Simulation summary

According to DFT-PBEsol, germanium carbide (space group P-6m2) ((0001) plane strained biaxially by -2%) has a lowest optical-branch frequency at the BZ center (negative for an imaginary mode) of 96.34 cm⁻¹.

According to DFT-PBEsol, AuPtCaSr (space group F-43m) has a density of states N(E) averaged over approximately E_F ± 0.2 eV of 0.483 states/eV per atom, an average v_F of 6.855 10⁵ m/s, a modulus of rigidity (Hill average) of 23.09 GPa, an E_Hill of 61.42 GPa, a single-crystal elastic constant C11 of 90.29 GPa and a single-crystal elastic constant C12 of 45.27 GPa.

According to DFT-PBEsol, lanthanum zinc titanate (space group R-3) (remark: without LO-TO splitting) has a highest phonon wavenumber at q = 0 (without LO–TO splitting) of 711 cm⁻¹.

According to DFT (LDA), α-quartz silica has a calculated band gap E_g of 5.71 eV. In the lab, it shows a band gap of 9.0 eV (quartz, approximate).

According to vdW-DF-C09, Cu3In (space group P-6m2) has a cell volume per atom of 14.4 Å^3/atom.

According to DFT-PBEsol, ZnCd2Mg2Se5 (space group I-4m2) has a formation energy per atom of -0.83 eV/atom.

At the DFT-PBEsol level, Ni4AgNb (space group F-43m) shows a density of states N(E) averaged over approximately E_F ± 0.2 eV of 0.676 states/eV per atom, a modulus of rigidity (Hill average) of 103.4 GPa, an E_Hill of 268.4 GPa, a single-crystal elastic constant C11 of 335.0 GPa, a single-crystal elastic constant C12 of 164.2 GPa and a single-crystal elastic constant C44 of 117.5 GPa.

At the DFT-r2SCAN level, MgFePt2 (space group P4/mmm) (+0.5% biaxial strain in the (001) plane) shows a strain perpendicular to the (001) plane of -0.484 %.

At the DFT-PBEsol level, CuCNSe (space group R3m) shows a single-crystal elastic constant C13 of 31.93 GPa, a single-crystal elastic constant C33 of 188.0 GPa, a single-crystal elastic constant C44 of 8.45 GPa, an isotropic Poisson ratio (VRH) of 0.358, a longitudinal acoustic velocity (polycrystalline average) of 4.310 km/s and an aggregate shear-wave velocity V_S of 2.025 km/s.

At the PBEsol+D3(BJ) level, MgZnS2 (space group R3m) (-1.5% biaxial strain in the (0001) plane) shows a strain energy of 3.420 meV/atom and a mean in-plane stress (negative in compression) of -1.935 GPa.

According to HSE06+BSE, Sn3HfO8 (space group P-4m2) (-0.5% [001] uniaxial strain) has a n(589 nm) with excitonic effects of 1.970.

At the optB86b-vdW level, Ga6HfMg (space group P4/mmm) shows a cell volume per atom of 17.2 Å^3/atom.

According to DFT-PBEsol, Nb2ZnB6 (space group P6/mmm) has a bulk modulus B of 262 GPa.

According to DFT-PBEsol, Al4ScSb4P (space group I-4) (remark: doubtful) has an electron effective mass of 0.61 m0.

According to HISS+SOC, In3AlAs2Sb2 (space group Cmm2) has a calculated band gap E_g of 0.71 eV.

According to SCAN+rVV10, Mg2SrSi2 (space group I4/mmm) has a density of states N(E) averaged over approximately E_F ± 0.2 eV of 0.241 states/eV per atom.